Crystal	Symmetry	System	Functional	Remark	Result
Al2AgSc2	P4/mbm, no. 127	substitutional Au on the Ag site, 1 out of 6	GGA-PBEsol	-	substitution energy -1.05 eV
Fe3B	Pnma, no. 62	-	PBEsol+SOC	-	calculated band gap 0.00 eV
Al7Zn2 (10-10)	P-31m, no. 162	slab thickness = 4.2 Å	r²SCAN	-	work function 4.37 eV
CuPt2 (001)	I4/mmm, no. 139	slab thickness = 22.3 Å	SCAN+rVV10	-	calculated band gap 0.00 eV
SbAs5S3Se6	Cm	-	LDA	doubtful: it includes the strain energy of another functional's geometry	energy of mixing from Sb2SSe2 and As2SSe2 in the R-3m structure 13.06 meV/atom
Zn2Cd3MgS6	P31m, no. 157	-	HSE12	-	calculated band gap 3.06 eV
C14 LuMg2 (10-10)	P63/mmc, no. 194	slab thickness = 15.4 Å	r²SCAN	-	mean distance to the nearest neighbour 3.076 Å; distance between the film's outermost nuclei 14.15 Å; shortest distance between two atoms 2.848 Å
ordered K0.5Na0.5PbBr3	R3, no. 146	substitutional Sb on the Pb site (site 1 of 2), 1 out of 6	SOGGA	doubtful: the moment doesn't fit the electron count, so bands are partly filled on this k-mesh	net spin moment of the cell 0.780 μB; largest spin moment on one atom 0.193 μB
Cs2NaLiTe2	P-4m2	Br substituting for Te, 1 in 8	r²SCAN	-	substitution energy 0.70 eV
CdBa2Se3	Pnma, no. 62	substitutional Ga on the Cd site, 1 out of 8	HSE	doubtful: it includes the strain energy of another functional's geometry	substitution energy 1.01 eV
ZnCo2Y2	P4/mbm, no. 127	substitutional Al on the Zn site, 1 out of 6	r²SCAN	-	lattice constant a 6.932 Å; lattice constant c 3.984 Å; mean distance from the doped site to its 4 nearest neighbours 2.665 Å; change in volume per atom 4.847 %
AlNaP2Se6	C2, no. 5	two-dimensional structure, number of layers: 1	HSE12	-	ionization potential 7.00 eV